Task: estimate the DD-PBE0 on HSE06 geometries result for V_Ga–V_N in wurtzite GaN (charge +3, spin 3/2, about Cs symmetry, nucleus: Ga with 4 N at 1.93 to 1.94 Å, 1.94 Å from the atom with the most spin, mean of 2 alike, the higher in isotropic coupling's size of 2 such) (remark: a state with opposed spins is lower; the ground state is unsure).
Answer: quadrupole coupling eQVzz/h of ⁶⁹Ga 11.5 MHz and net spin on the atom (in its Voronoi cell) -0.004 electrons

Q: What does PBEsol on HSE06 geometries give for C_O–V_O in monoclinic Ga2O3 (charge +1, spin 1/2, on the O site with 3 Ga at a mean 1.91 Å and the O site with 4 Ga at a mean 2.01 Å, about Cs symmetry, nucleus: Ga with 4 O at 1.79 to 2.04 Å, part of the defect, 4.96 Å from the atom with the most spin) (remark: this charge is never the stable one)?
A: The quadrupole coupling eQVzz/h of ⁶⁹Ga is 58.5 MHz and the net spin on the atom (in its Voronoi cell) is 0.000 electrons.

Q: What does DD-PBE0 on HSE06 geometries give for W_In–V_Ga in InGaZnO4 (P2/m) (Ga and Zn ordered in rows, charge +2, spin 1, on the In site with 6 O at a mean 2.19 Å, about C1 symmetry, nucleus: Ga with 5 O at 1.82 to 2.16 Å, 2.16 Å from the atom with the most spin)?
A: The quadrupole coupling eQVzz/h of ⁶⁹Ga is -16.7 MHz and the net spin on the atom (in its Voronoi cell) is -0.005 electrons.